| Compound | System | Functional | Remark | Result |
|---|---|---|---|---|
| 3C-GaP | Si substitutional on Ga complexed with an O substitutional on P, charge -1, spin 1/2, about C1 symmetry, nucleus: Ga with 3 P at 2.42 to 2.57 Å and 1 Ga at 2.81 Å, with the most spin | r2SCAN on HSE06 geometries | this charge is never the stable one; the isotropic part lacks core polarization; in a test radical the isotropic part was over 25% off the all-electron value | Fermi contact term for ⁶⁹Ga 2327 MHz; anisotropic part (A∥ − a_iso)/2 of the ⁶⁹Ga hyperfine interaction 16.0 MHz |
| 4H-SiC | Au substitutional on Si, 4H polytype, charge -2, spin 1/2, on the hexagonal site of Si, about Cs symmetry, nucleus: Si with 4 C at 1.82 to 1.90 Å, 3.1 Å from the atom with the most spin, mean of 4 alike | DFT-HSE06 | the isotropic part lacks core polarization | A_iso(²⁹Si) 12.1 MHz; ²⁹Si anisotropic hyperfine parameter b (with A∥ = a + 2b) -0.28 MHz |